Calculated properties

an extra Ga atom in amorphous W36Si14N50, relaxed from the largest voids, mean over sites by RPBE on r2SCAN geometries (remark: not checked against measurements; a learned potential made the glass; the glass settled further at some sites) => solution energy referenced to bulk Ga 0.88 eV
SiHCl3* → SiHCl2* + Cl* on the Si-terminated MnP-type RhSi(011) surface (b < a < c setting) with 12.6 Si nm⁻² preadsorbed, slab area 1.58 × 10⁻¹⁴ cm² per cell by RPBE//rev-vdW-DF2 (remark: not checked against measurements; the surface itself rearranges; the search may have missed a lower arrangement of the layer) => ΔE_rxn (species adsorbed separately) -0.74 eV
aniline (C6H5NH2) adsorbed on the clean (100) surface of ZrN, 0.73 intact molecules per nm² by r2SCAN+rVV10 (remark: this method missed its lab check) => adsorption energy (negative if bound) -1.68 eV
otherwise H-terminated Si(110), band of the bend of SiH bonded to Ge and two Si (mixed with the bend of SiH bonded to three Si; 2 modes per cell) at the reacting site after the step SiHCl3(g) → SiHCl2* + Cl* (at two bonded surface atoms (bare Ge and bare Ge)), computational cell 1.3 nm² in area by r2SCAN+rVV10 (remark: the product may have lower forms) => intensity-weighted centroid of the harmonic frequencies 631 1/cm, harmonic frequency ω of the deuterated analog (D for H) 476 1/cm
W-decorated Σ9 [1-10] (221) symmetrical tilt GB in CsCl-type NiAl (W on Al sites), with 1.35 solute atoms per square nanometre by r2SCAN (remark: a lower structure may exist) => d_min(W-Ni) 2.46 angstrom, d_min(W-Al) 2.67 angstrom, Q_Bader of solute W 0.03 e, normal expansion relative to the clean grain boundary -0.01 angstrom
gaseous HfCl2(NEtMe), name: dichloro(ethylmethylamido)hafnium by CCSD(T)//ωB97X-D3(BJ) (remark: not checked against measurements) => vertical IP 6.91 eV, first adiabatic ionization energy (cation relaxes to a rearranged structure) 6.46 eV, E(neutral) − E(anion) with both at the neutral equilibrium geometry 0.88 eV, adiabatic electron affinity E_ea 0.98 eV, first VDE of the corresponding monoanion 1.14 eV
OH-terminated α-cristobalite SiO2(101) bearing 4.9 single Si–OH groups per square nanometer, C atom (in C5H14OSbSiTe; bonded to 3 H and Si; one of 3 alike) of the adsorbed product of the step O-Sb(OEt)2* + Te(SiMe3)2 → O-Sb(OEt)(Te(SiMe3))* + SiMe3(OEt) (earlier: Sb(OEt)3 binds at O-H and loses OEt as EtOH), surface concentration Γ = 0.61 nm⁻² by PBEsol ΔSCF on r2SCAN+rVV10 geometries (remark: its lab check passed, but had no case like this; the product may have lower forms; less sure, as electrons probably drifted into a level that the hole pulls down) => binding energy E_b of the carbon 1s level with respect to the vacuum level of the surface without adsorbates (calibrated to one measured line) 289.77 eV
gaseous ScCl3(OH2), name: aquatrichloroscandium by binary-encounter-Bethe (BEB) theory on G0W0 levels//ωB97X-D3(BJ) (remark: not checked against measurements) => rate coefficient for ionization by electron impact (Maxwell–Boltzmann distribution, k_BT_e = 2 eV) 3.4e-16 m³/s, rate coefficient for ionization by electron impact (Maxwell–Boltzmann distribution, k_BT_e = 3 eV) 3.3e-15 m³/s, rate coefficient for ionization by electron impact (Maxwell–Boltzmann distribution, k_BT_e = 5 eV) 2.3e-14 m³/s, rate coefficient for ionization by electron impact (Maxwell–Boltzmann distribution, k_BT_e = 10 eV) 1.2e-13 m³/s
amorphous phase of In-Ga-Zn-O with 10:1:1 cation stoichiometry, In atom (bonded to 6 O; 3.81 Å from the defect) at an O vacancy (charge +2; the missing O was bonded to 2 In and 1 Zn; nearest metals Zn at 1.9 Å, In at 2.2 Å, In at 2.3 Å, In at 3.2 Å and In at 3.5 Å) by r2SCAN (remark: not checked against measurements; a learned potential made the glass; without the cell's charged background, about 0.2 eV higher per unit of positive charge; with the core hole its sign may differ) => initial-state chemical shift of the In 1s binding energy from its mean in the defect-free film -0.11 eV, In 1s BE shift (initial state only, same atom, defective minus pristine) 0.28 eV
rutile (titanium(IV) oxide), chromium on the titanium site, charge +1, spin 1/2, about C1 symmetry, nucleus: O with 1 Cr at 1.84 Å and 2 Ti at 2.00 to 2.07 Å, 1.84 Å from the atom with the most spin by r2SCAN on HSE06 geometries => nuclear quadrupole coupling constant of ¹⁷O -2.91 MHz, N↑ − N↓ in the atom's Voronoi cell -0.002 electrons
Ni(dmap)2 adsorbed on Ni/Si-terminated NiSi(111) precovered with 1.3 dmap per nm², 1.54 nm² cell, dmap: 1-dimethylamino-2-propoxide by RPBE//rev-vdW-DF2 (remark: the same calculation in rev-vdW-DF2 missed its lab check on clean surfaces) => adsorption energy E_ads (negative = bound) -2.17 eV
the reaction Ru(dmpd)2* + O* → Ru(dmpd)* + CH3C(CH2)CHC(CH3)CH2O* on Ru(0001), dmpd: 2,4-dimethylpentadienyl by rev-vdW-DF2 (remark: this method missed its lab check; the path may rise further; only an estimate, as no saddle converged) => E_a relative to separately adsorbed reactants 0.16 eV
OH-terminated m-HfO2(-111) (terminal OH: 2.3 nm⁻², bridging OH: 2.3 nm⁻²), C atom (in C2H6Al; bonded to 3 H and Al) of the adsorbed product of the step O-H* + AlMe3 → O-AlMe2* + CH4, surface concentration Γ = 0.76 nm⁻² by HSE06 ΔSCF on r2SCAN+rVV10 geometries (remark: its lab check passed, but had no case like this; the product may have lower forms) => binding energy E_b of the carbon 1s level with respect to the vacuum level of the surface without adsorbates (calibrated to one measured line) 288.41 eV
reactant complex of the gas-phase ligand exchange InCl3 + Si(CH3)3(N(CH3)2) → In(N(CH3)2)Cl2 + SiCl(CH3)3, S = 0 by r2SCAN-D4//ωB97X-D3(BJ) (remark: not checked against measurements) => ΔH(298 K) relative to separated reactants -136.2 kJ/mol
a-In-Ga-O (cation ratio In:Ga = 3:1), O atom (bonded to 2 In and 1 Ga at 1.89 to 2.21 Å), defect-free, melt-quenched sample 6 by r2SCAN (remark: such values missed their lab check; a learned potential made the glass) => nuclear quadrupole coupling constant C_Q of ¹⁷O 4.04 MHz, asymmetry parameter η of the electric field gradient tensor 0.61
bare Ta(110) slab, C atom (bonded to 3 H and Si; one of 3 alike) of intact adsorbed SiMe3(NMe2), surface concentration Γ = 0.81 nm⁻² by PBEsol ΔSCF on r2SCAN+rVV10 geometries (remark: not checked against measurements; the hole is probably overscreened in this small cell; a charge-transfer final state, so the main line may lie higher) => core-level C 1s binding-energy shift (relative to C bonded to 3 H and Si in gaseous SiMe3(NMe2), after adding the adsorbate-free surface's work function) 0.37 eV